Simulation summary

At the DFT (PBE) level, LaPd3Pt2 (#191) shows a mean density of states in a window of roughly ±0.4 eV centred on EF of 0.720 states/eV per atom.
At the WC level, a thin (10-11)-oriented layer of Te (t ≈ 15 Å, outermost Te atoms replaced with Se) shows an E_vac − EF of 5.58 eV.
According to DFT (PBEsol), the (110) B3 AlAs surface (16.2-Å-thick slab) has a VBM depth below vacuum of 5.35 eV. In the lab, AlAs (F-43m) shows an ionisation energy of 6 eV.
At the DFT (r2SCAN) level, Pb2TeSe (#123) (remark: doubtful: it includes the strain energy of another functional's geometry) shows a ΔE_mix vs. Fm-3m PbSe and Fm-3m PbTe of 37.69 meV/atom.
At the DFT (r2SCAN) level, Si3Ge5 (P-43m) shows a volume per atom of 21.7 Å^3/atom.
At the DFT (PBE) level, a gallium atom occupying a magnesium lattice site (Ga_Mg) in MgSn2O3 (#11) (1 out of 4) shows a total spin moment per cell of 1 μB and a max. atomic spin moment ms of 0.277 μB.
At the AM05 level, W (#229) shows a mean density of states in a window of roughly ±0.4 eV centred on EF of 0.453 states/eV per atom.
According to CHGNet 0.3.0 (machine-learned potential), the (11-20) surface of delafossite PdCoO2 (R-3m) (8.6 Å film) has a surface formation energy of 0.61 J/m2.
At the HSE06@PBE level, the (11-20) surface of MgZnO2 (P3m1) (6.6 Å film) shows a CBM depth below vacuum of 3.37 eV.
At the DFT (PBE) level, the (11-20) In2Ga3As5 surface (#160) (8.4-Å-thick slab) shows a surface formation energy of 0.45 J/m2.
According to DFT (PBE), a neutral oxygen vacancy defect (Vac_O) (site 1 of 2) in KTaO3 (#123) (biaxial ε∥ = -1% on (001), 30 atoms/cell) has an average displacement of first-nearest-neighbor atoms away from the defect site of 0.048 Å and a displacement d_max of the most displaced host atom of 0.093 Å.
According to DFT (PBE), Pb substituting for In in CuInSSe (P3m1) (1 in 9) has an a-axis lattice constant of 4.075 Å, a c of 6.647 Å, a ⟨d⟩ from the doped site to its 4 NNs of 2.905 Å and a ΔV_atom/V_atom of 1.079 %.
At the DFT (PBEsol) level, the (010) Fe3Co2 surface (#69) (7.9-Å-thick slab) (remark: doubtful) shows a mean density of states in a window of roughly ±0.2 eV centred on EF of 0.834 states/eV per atom and an electron spin polarization in an energy window around EF of -60.23 %.
At the DFT (PBE) level, a beryllium atom occupying a copper lattice site (Be_Cu) in MgCuAs (#129) (1 out of 8) shows a substitutional energy of 0.85 eV.
At the DFT (PBEsol) level, B4PN3 (#215) shows a relative permittivity εr (electronic contribution, averaged over directions) of 6.153.
According to DFT (PBEsol), Zn2SeTe (P2) has a volume per atom of 22.6 Å^3/atom.
At the AM05 level, the (100) La2Bi surface (#139) (9.3-Å-thick slab) shows an E_vac − EF of 2.15 eV.
At the DFT (PBEsol) level, Hf2N2S (#194) (remark: without LO-TO splitting) shows a highest Γ-point phonon frequency of 634 cm⁻¹.
At the DFT (r2SCAN) level, PdPt3S4 (Fmmm) shows a hole conductivity effective mass (directional harmonic mean) of 0.484 m0, a VRH shear modulus G of 31.89 GPa, a Young's modulus E in the Hill approximation of 88.68 GPa, a ΔE_mix vs. P42/mmc PtS and P42/mmc PdS of -0.964 meV/atom, a ν_VRH of 0.391 and a speed of sound (longitudinal, polycrystalline) of 4.420 km/s.
At the DFT (r2SCAN) level, the (110) surface of ScInN2 (P4/mmm) (4.6 Å film) shows a mean NN distance of 2.201 Å, a separation of the film's two opposite outermost atomic planes of 2.383 Å and a min. internuclear distance of 2.112 Å.
According to DFT (LDA), CaMnSi (#129) has a magnetic moment of 0.59 μ_B/atom.
At the DFT (PBEsol) level, In2AlSb3 (#119) shows a formation energy from the elements of -0.08 eV/atom.
According to DFT (PBEsol), Na3LiAl4O8 (#5) has a calculated VBM–CBM gap of 3.81 eV.
According to HSEsol, rock-salt LiCl (#225) has a calculated VBM–CBM gap of 7.53 eV. In the lab, it shows a band gap of 9.4 eV (NaCl structure).